SiH3Cl on amorphous SiO2 with 4.1 OH/nm², coverage 0.69 per nm², intact; r²SCAN+rVV10 (remark: one small patch, and a learned potential made the glass; the surface is metastable, as it has a lower form); q_ads (Bader, net): 0.01 e; adsorbate-induced shift of the vacuum level: -0.01 eV
bare TiN(100), N atom (bonded to 2 C and Si) of intact adsorbed SiH3(NiPr2), coverage 0.86 per nm²; PBEsol ΔSCF on r²SCAN+rVV10 geometries (remark: its lab check passed, but had no case like this; the hole is probably overscreened in this small cell); N 1s core-level binding energy relative to E_F (calibrated against one experimental peak): 399.30 eV; E_B(N 1s) − E_B(substrate N 1s): 1.86 eV
HfO2 + 9.38 at.% Ba (cation basis), orthorhombic Pbca, antipolar, with 4.69% of O sites empty to balance the dopant charge, stress-free, one quasi-random Hf29Ba3O61 cell; r²SCAN+rVV10; Bader charge of Ba (average): 1.54 e; Bader charge of Hf (average): 2.71 e; Bader charge of O (average): -1.36 e
am-InGaZnO4, Zn atom (bonded to 5 O; 2.51 Å from the defect) at interstitial H (charge +1; as a hydroxyl; nearest metals Ga at 2.4 Å, Zn at 2.5 Å, Zn at 2.7 Å, Zn at 2.8 Å and Ga at 3.0 Å); LAK on r²SCAN geometries (remark: such values missed their lab check; a learned potential made the glass); C_Q(⁶⁷Zn): 28.4 MHz
the reaction BH3* + Cl* → BH2* + HCl* on Ir(111); harmonic transition-state theory on rev-vdW-DF2 (remark: this method missed its lab check on barriers; only an estimate, as no saddle converged); base-10 logarithm of the per-site forward rate constant in s⁻¹ at 200 °C and unit coverages: 1.9; base-10 logarithm of the per-site forward rate constant in s⁻¹ at 300 °C and unit coverages: 4.0; base-10 logarithm of the per-site forward rate constant in s⁻¹ at 400 °C and unit coverages: 5.5; log10 of the backward rate constant in site⁻¹ s⁻¹ at 300 °C and unit coverages: 12.2
[Pd(OH)2(H2O)2] species in an aqueous medium, square planar, singlet; B3LYP-D4/C-PCM with no outer waters; highest vibrational wavenumber in the harmonic approximation: 3798 1/cm
GaAs (F-43m) with Be on 3.12% of the Ga sites (6.9×10²⁰ cm⁻³), periodic array of neutral dopants, at the undoped r2SCAN lattice; r2SCAN meta-GGA; mean linear strain ε_lin if the fixed-cell constraint were released: -0.293 %; linear lattice dilation per unit dopant density: -4.27 Å³
amorphous In-Zn oxide (In:Zn = 1:5), metal atom (of those within 4 Å) whose 1s level changes most at an O vacancy (charge +2); LAK ΔSCF on r²SCAN geometries (remark: not checked against measurements; a learned potential made the glass; some sites include a lasting rearrangement of the glass); 1-sigma scatter of the Zn 2p core-electron binding energy shift (ΔCEBE) across 7 sites where the atom concerned is zinc: 0.38 eV
fluorinated m-ZrO2(-111), F areal density 18.0 × 10¹⁴ cm⁻², ligand transfer F* + SiHCl(CH3)2 → Cl* + SiHF(CH3)2, which hands Cl to a top Zr atom (originally bonded to 5 F and 3 O), 1.33 nm² cell; RPBE//r²SCAN+rVV10 (remark: r2SCAN+rVV10 missed its lab check on barriers; a lower path may exist; the starting site has a lower form; the surface is metastable, as it has a lower form); activation energy from the adsorbed state: 1.63 eV; transition-state energy relative to the separated reactants: 2.05 eV; E_a,rev (from the adsorbed products): 0.22 eV
amorphous phase of In-Ga-Zn-O with 2:1:1 cation stoichiometry, O atom (neighbours Ga at 1.93 Å (which has 4 O), In at 2.16 Å (5 O), In at 2.25 Å (6 O), In at 2.38 Å (4 O); 2.67 Å from the defect) at an O vacancy (charge +1; the missing O was bonded to 3 In and 1 Zn; nearest metals In at 1.4 Å, In at 2.5 Å, In at 2.6 Å, Zn at 2.6 Å and Zn at 3.6 Å); HSE06 on r²SCAN geometries (remark: a learned potential made the glass; it may ionize in a larger cell; this form is never the stable one in HSE06); integrated s spin density within the atom's PAW sphere: 0.013 electrons; n_p↑ − n_p↓ within the atomic PAW sphere: 0.043 electrons
reaction Ru(Me-amd)2(CO)* → Ru(Me-amd)(CO)* + Me-amd* on Al-terminated RuAl(100), Me-amd: N,N'-dimethylacetamidinate; optB88-vdW//rev-vdW-DF2 (remark: the same calculation in rev-vdW-DF2 missed its lab check; the barrier may be too low, as DFT didn't follow the whole path); activation energy (E_a) relative to the adsorbed reactant state: 0.35 eV
HfZrO4 [#7], F_O-N_O associate, an ordered alloy, in its lowest form at each charge; HSE06 hybrid DFT (remark: the supercell may bias an open shell's anisotropy; not checked against measurements); hydrostatic strain-induced shift in formation energy for charge state q = -1 at ΔV/V = -1.5%, with E_F at the valence band maximum: 105 meV; hydrostatic strain-induced shift in formation energy for charge state q = -1 at ΔV/V = +1.5%, with E_F at the valence band maximum: -92 meV; change in defect formation energy at -2% biaxial strain in the (001) plane for charge state -1, with the Fermi level at the VBM: 81 meV; change in defect formation energy at +2% biaxial strain in the (001) plane for charge state -1, with the Fermi level at the VBM: -64 meV; change in defect formation energy at -1% strain under uniaxial stress along [100], charge state -1, Fermi level at the VBM: -27 meV; change in defect formation energy at +1% strain under uniaxial stress along [100], charge state -1, Fermi level at the VBM: 30 meV
bare Mo(110), bis(ethylbenzene)molybdenum adsorbed, 1.12 nm² cell; r²SCAN+rVV10 (remark: a structure isn't fully relaxed; crowded by its periodic images; the adsorbed molecule has a nearly broken bond); energy change on adsorption of the intact molecule (negative if bound): -4.01 eV
theta-Al2O3 [C2/m], N on O's site next to a vacancy of Al, in its lowest form at each charge; HSE06 hybrid DFT (remark: not checked against measurements); transition level ε(+1/0) measured from the VBM: 2.45 eV; linear pressure coefficient of ε(+1/0) − E_VBM: 5 meV/GPa; d[E_C − ε(+1/0)]/dP: 40 meV/GPa
Si2N2O [Cmc21], In migration by the interstitial mechanism, path: the lowest for long-range travel along one line, charge +1; HSE06 hybrid DFT (remark: not checked against measurements); lowest eigenvalue of the saddle-point elastic dipole tensor relative to the orientation-averaged ground state (positive for lattice expansion): -4.8 eV; intermediate principal value of the saddle-point elastic dipole tensor relative to the orientation-averaged ground state (positive = expansive): 0.0 eV; maximum eigenvalue of the elastic dipole difference P_saddle − ⟨P_gs⟩, with ⟨ ⟩ the average over orientations (positive = expansive): 8.4 eV
rock salt Al0.75Sc0.25N with Be on 6.25% of the cation sites and compensating vacancies on 2.08% of the N sites, stress-free, one quasi-random Al33Sc12Be3N47 cell; r²SCAN+rVV10 (remark: not checked against measurements); a: 4.171 angstrom
monolayer H-MoTe2 on a polar monolayer of α-In2Se3, 2×2 on √3×√3 cells, rotated by 30°, the polar layer strained to fit, the polar layer's dipole away from H-MoTe2, which lies on its sixfold side; optB86b-vdW (remark: not checked against measurements; rough, as the gap is nearly or fully closed); VB edge position relative to E_vac on the upper side: -5.045 eV; conduction band edge with respect to the vacuum level above the slab: -5.070 eV
gas-phase dissociative ionization e⁻ + P(vinyl) → P + C2H3⁺ + 2 e⁻; r²SCAN-D4//ωB97X-D3(BJ) (remark: not checked against measurements); thermochemical threshold at 0 K: 12.23 eV
Cu [#225], Cu-site In at the (111) ISF; r2SCAN meta-GGA (remark: this method missed its lab check); change in fault energy per 1% of sites, estimated for a dilute random solid solution: -4.3 mJ/m²
Hf0.75Zr0.25O2 in the orthorhombic Pbcn structure, stress-free, one quasi-random Hf24Zr8O64 cell; DFT-LDA (remark: not checked against measurements); ΔE relative to the polar Pca2_1 phase: 133.8 meV per formula unit
short-circuited metal-insulator-metal stack of hexagonal wurtzite AlN(0001) with SrO-terminated SrMoO3(001) on both sides, 8 cation planes thick, cubic perovskite SrMoO3 strained to fit the film, single domain; LDA on r²SCAN+rVV10 geometries (remark: the same calculation in HSE06 missed its lab check; an electrode reconstructed; an interface reacted; sensitive to spin); φ_Bn at the interface where P points from the electrode into the film: 3.65 eV; Schottky barrier for electrons Φ_Bn (P toward the contact): 0.36 eV; p-type SBH (polarization away from the interface): 0.55 eV; E_F − E_V at the interface that the polarisation points towards: 3.84 eV
reaction WCp2* + O* → W(Cp)* + cyclo[CH(O)CHCHCHCH]* on W(110); r²SCAN+rVV10//rev-vdW-DF2 (remark: the same calculation in rev-vdW-DF2 missed its lab check; the saddle is only one stage's, and another may be higher; DFT didn't follow the whole path); reaction barrier referenced to the separately adsorbed reactants: 2.50 eV
ferroelectric orthorhombic HfO2, N_O, on the 4a site with 3 Hf + 1 O neighbours at a mean 2.21 Å; HSE06 hybrid DFT (remark: a charge may not be stable; the host's gap may be too narrow; not checked against measurements); transition level ε(+3/+2) measured from the VBM: 1.58 eV; transition level ε(+3/+2) measured down from the CBM: 4.49 eV; transition level ε(+2/+1) measured from the VBM: 1.68 eV; transition level ε(+2/+1) measured down from the CBM: 4.39 eV; transition level ε(+1/0) measured from the VBM: 1.79 eV; transition level ε(+1/0) measured down from the CBM: 4.28 eV
Ru [#194], atomic Cl_ads on the (0001) face, unreconstructed, with the A step (close-packed, with a square microfacet), on the vicinal (01-19) surface with terraces 10.5 Å wide on average, between A and B steps in turn, one Cl per 8.1 Å of step; RPBE on rescaled PBEsol geometries (remark: not checked against measurements); step binding energy (most stable step site vs. most stable terrace site, positive if the step is favored): 0.37 eV; change in step energy per unit length on moving Cl from the terrace to the step: -45 meV/Å; log₁₀ of the step/terrace Boltzmann population ratio per site at 25 °C (lowest-energy site of each, dilute limit): 6.3; log₁₀ of the step/terrace Boltzmann population ratio per site at 200 °C (lowest-energy site of each, dilute limit): 4.0; log₁₀ of the step/terrace Boltzmann population ratio per site at 400 °C (lowest-energy site of each, dilute limit): 2.8
reaction Me-amd* → CH3NC(CH2)NCH3* + H* on Si-terminated MnP-type RhSi(011) (axes b < a < c), Me-amd: N,N'-dimethylacetamidinate; rev-vdW-DF2; d_TS(C-H), breaking bond: 1.58 angstrom; magnitude of the imaginary frequency at the transition state in the rigid-slab approximation: 565 1/cm; net charge on the adsorbate at the saddle point (Bader partitioning): -1.18 e; E_ZPE(TS) − E_ZPE(IS): -0.21 eV
amorphous phase of In-Ga-Zn-O with 4:2:3 cation stoichiometry, 16 Ga atoms, defect-free, quenched sample 6; HSE06 on r²SCAN geometries (remark: such values missed their lab check; a learned potential made the glass); overall mean magnitude of the ⁷¹Ga NMR quadrupolar coupling C_Q: 16.6 MHz; ⁷¹Ga QCC C_Q (mean magnitude over the 10 atoms with oxygen coordination number 4): 18.2 MHz; ⁷¹Ga QCC C_Q (mean magnitude over the 6 atoms with oxygen coordination number 5): 13.9 MHz
HfP2 [Pnma]; RPBE//rev-vdW-DF2 (remark: not checked against measurements); formation free energy at 200 °C with harmonic phonons, referenced to solid Hf and black phosphorus: -0.891 eV atom⁻¹; formation free energy at 300 °C with harmonic phonons, referenced to solid Hf and black phosphorus: -0.886 eV atom⁻¹; formation free energy at 400 °C with harmonic phonons, referenced to solid Hf and black phosphorus: -0.882 eV atom⁻¹
aluminum in place of an ruthenium atom in amorphous Ru46W28N26, mean over sites; PBEsol on r²SCAN geometries (remark: not checked against measurements; a learned potential made the glass; only 1 site gave a value; sites were chosen for an easy hop of the host's atom); vacancy exchange barrier with a neighboring Ru vacancy: 0.55 eV; Q − Q_self for the vacancy hop, with Ru as the self-diffusing atom (barrier difference less binding): -0.21 eV
clean AlN(10-10) slab, surface Al atom (bonded to 3 N, and to Cl of the adsorbate; 0.1 Å below the adsorbate-free surface's top heavy atom) beside reacted BCl3 (split into BCl2 (on Al and N) and Cl (on Al)), coverage 1.08 per nm²; r²SCAN on r²SCAN+rVV10 geometries (remark: other products may be lower); ground-state Bader charge of Al: 2.39 e; Bader charge of Al with the core hole (hole charge included): 2.56 e
SiC [#186], silicon interstitial at the 90-degree Si-core basal-plane Shockley partial, 4H polytype, Burgers vector 1/3⟨1-100⟩, line along ⟨11-20⟩, glide plane (0001), core structure: glide set, with the double-period reconstruction, one defect per 12.3 Å of line; HSE06 on r²SCAN geometries (remark: the same calculation in r2SCAN missed its lab check in Si); binding energy to the dislocation (positive = attractive) at a Fermi level 0.6 eV above the VBM: 3.56 eV; binding energy to the dislocation (positive = attractive) at a Fermi level 2.91 eV above the VBM: 5.26 eV
clean p(2×2)-reconstructed Ge(100) surface with asymmetric (buckled) dimers after uptake of 6.3 Cl atoms/nm², removal of one surface atom as GeCl2(g), 1.28 nm² cell; HSE06//r²SCAN+rVV10 (remark: not checked against measurements; an upper bound); E_removal (easiest site found, any ligands from the surface): 3.20 eV
hydroxylated bixbyite In2O3(111), with 3.4 bridging OH per nm², reaction OH* + aniline → NHPh* + H2O (surface group's replacement), 1.78 nm² cell; transition-state theory on HSE06-D3(BJ)//r²SCAN+rVV10 (remark: not checked against measurements; a higher saddle may lie on the way; the product isn't quite the equation's; the products lie above the transition state); log10 of the rate coefficient in s⁻¹ for crossing the barrier out of the adsorbed state at 100 °C: 3.7; log10 of the rate coefficient in s⁻¹ for crossing the barrier out of the adsorbed state at 200 °C: 5.6; log10 of the rate coefficient in s⁻¹ for crossing the barrier out of the adsorbed state at 300 °C: 6.9; log10 of the rate coefficient in s⁻¹ for crossing the barrier out of the adsorbed state at 400 °C: 7.8